1. LiFeSn2O6 [C2/c]: DFT-r2SCAN (remark: not the ground state) lattice constant a 11.42 Å, length of lattice vector b 7.660 Å, lattice parameter c 5.941 Å
2. Cs4FeO3 [P-1], Ga substituting for Fe, 1 in 4: DFT-HSE06 calculated max. energy gap near E<sub>F</sub> 0.928 eV, calculated HOMO-LUMO energy gap ΔE<sub>HL</sub> 0.928 eV, total spin magnetic moment of the cell 13 μ_B, maximum atom-resolved spin moment 3.417 μ_B
3. Ag<sub>2</sub>Se<sub>3</sub>STa<sub>2</sub>O<sub>14</sub> [Pm, no. 6]: r2SCAN+D3(BJ) (remark: doubtful) hole effective mass (harmonic mean over directions) 4.669 m_e
4. 2H-barium nickel trioxide, silicon substituting for oxygen (Si_O), substitution level 1/18: DFT-PBEsol substitution energy 1.32 eV
5. IrPt<sub>2</sub>Ni<sub>3</sub>Al<sub>6</sub> [P4mm, no. 99], neutral nickel vacancy (V<sub>Ni</sub>) (next to 8 Al), supercell size: 48 atoms: DFT-r2SCAN mean outward relaxation of the nearest neighbours around the defect -0.070 Å, maximum host-atom displacement Δr<sub>max</sub> 0.269 Å
6. Ca<sub>2</sub>Ag(101) slab [I4/mcm, no. 140], 12.2 Å thin film: r2SCAN+SOC (remark: doubtful) D(E) averaged from about 0.2 eV below to about 0.2 eV above E<sub>F</sub> 0.763 states/eV per atom
7. WCo(10-10) slab [R-3m, no. 166], 6.2 Å thin film: DFT-HSE06 work function Φ 4.63 eV
8. Sr<sub>3</sub>Co<sub>2</sub>O<sub>4</sub>Cl<sub>2</sub>, (101) surface slab, ~8 Å thick, outermost Co replaced by Ni: DFT-PBEsol D(E) averaged from about 0.2 eV below to about 0.2 eV above E<sub>F</sub> 0.497 states/eV per atom, spin polarization ratio near the Fermi energy -88.52 %, maximum atom-resolved spin moment 1.715 μ_B
9. AgSn<sub>5</sub> [Fmmm, no. 69]: DFT (LDA) D(E) averaged from about 0.4 eV below to about 0.4 eV above E<sub>F</sub> 0.451 states/eV per atom
10. ScAgZn2 [Fm-3m]: DFT-HSE06 D(E) averaged from about 0.2 eV below to about 0.2 eV above E<sub>F</sub> 0.305 states/eV per atom, Fermi-surface average of v<sub>F</sub> 7.107 10⁵ m/s
11. Pd<sub>3</sub>Zn<sub>2</sub>O<sub>8</sub>(100) slab [C2/m, no. 12], 9.4 Å thin film: HISS (remark: doubtful: it includes the strain energy of another functional's geometry) γ<sub>surf</sub> 0.36 J m⁻²
12. hexagonal FeGe(10-11) slab, 10.6 Å thin film: SevenNet-0 (machine-learned potential) γ<sub>surf</sub> 1.47 J m⁻²